Simulation summary

Te4S2 (space group C2/m) by r2SCAN+rVV10 -> calculated lowest direct bandgap 0.99 eV
CaMgFeTe₃ (calcium magnesium iron telluride) (space group P-1, no. 2) by DFT-r2SCAN -> ΔEf -1.00 eV/atom